interstitial oxygen in amorphous indium gallium zinc oxide (In:Ga:Zn = 4:1:1) (at a site where it rests at charge 0 as a peroxide ion, with O bonded to Ga at 2.00 Å, In at 2.26 Å, Zn at 2.30 Å, and O bonded to Zn at 1.99 Å, Ga at 2.03 Å, In at 2.28 Å) was studied in DD-PBE0 (remark: a learned potential made the glass; not checked against measurements, and a related check on crystals missed; a single hole may be bound too weakly; one site in one model; includes a lasting rearrangement of the glass), where its effective correlation energy U equals 0.18 eV.